Simulation summary

[SevenNet-l3i5 (machine-learned potential)] SrMnIn3 (Pm-3m): Hill shear modulus = 7.10 GPa, E_VRH = 19.47 GPa, max. Γ phonon freq. (computed cell) = 173.8 cm^-1, Poisson's ratio (Voigt–Reuss–Hill average) = 0.372, isotropic aggregate VP = 2.434 km/s, aggregate shear-wave velocity VS = 1.098 km/s
[HSE06] TiMn2Se6 (P-3m1), fixed TiMn2S6 cell: magnetization M = 0.68 Bohr magnetons per atom
[HSE06+D3] C6H16O14 (P-1): longest center-to-vertex distance in the H coordination polyhedron = 1.002 Å
[OFR2] Pd3AuSn6 (R-3m) (remark: doubtful: it includes the strain energy of another functional's geometry): formation enthalpy = -0.36 eV per atom
[PBEsol] InPd2SnBi (C2/m): DOS near EF (about ±0.2 eV) = 0.425 states/eV per atom, Hill shear modulus = 25.24 GPa, E_VRH = 69.28 GPa, Poisson's ratio (Voigt–Reuss–Hill average) = 0.372, isotropic aggregate VP = 3.548 km/s, aggregate shear-wave velocity VS = 1.600 km/s
[SevenNet-l3i5 (machine-learned potential)] Ni2AgSn (Ama2): B0 = 121 GPa
[HSE06] Pb5Mg2Se2Te5 (R3m), +0.5% (0001) biaxial strain: V/N = 30.6 Å³/atom
[MS-PBEl] CuAg3Si2Se6 (P1): computed Eg = 0.00 eV
[PBEsol+SOC] Fe5Pb (P-3m1), non-spin-polarized: DOS near EF (about ±0.2 eV) = 1.926 states/eV per atom, ΔE relative to the FM-initialized calculation = 339.5 meV per Fe atom
[HSE06] Rb2SiSb2 (Ibam): V/N = 39.6 Å³/atom
[r²SCAN+rVV10] PbBiSbTe4 (P21/m): ρ_calc = 7.275 g/cm³, average nearest-neighbor distance = 3.081 Å, unit-cell parameter a = 7.638 Å, b = 4.408 Å, unit-cell parameter c = 14.44 Å, β angle of the conventional unit cell = 100.1 degrees
[HSE06] IrPt5Cu4 (P4/mmm): V/N = 13.8 Å³/atom
[LDA] Fe3Al2Si (P-3m1) (remark: doubtful: it includes the strain energy of another functional's geometry): formation enthalpy = -0.46 eV per atom
[MS-PBEl] Sc6MgZnN2 (R32): computed Eg = 0.00 eV
[HSE06] Ti2Co3NiSiGe3 (P1): DOS near EF (about ±0.2 eV) = 0.408 states/eV per atom
[LDA] CsZnP (P-6m2): elastic stiffness constant C13 = 12.72 GPa, elastic stiffness constant C33 = 69.85 GPa, elastic stiffness constant C44 = 17.16 GPa, Poisson's ratio (Voigt–Reuss–Hill average) = 0.241, isotropic aggregate VP = 4.056 km/s, aggregate shear-wave velocity VS = 2.368 km/s